hybrid DFT (HSE06) run on Bi2O3 (Pbcn, #60) finished: calculated band gap = 3.0 eV [observed: Bi2O3 (phase not stated): band gap = 2.8 eV (300 K, direct)]